We ran DD-RSH-CAM on the point defect Si_Al in w-AlN and found that its nearest-neighbour Si–N distance, charge state -1 is 1.86 Å and its displacement of Si from the lattice site in charge state -1 is 0.07 Å.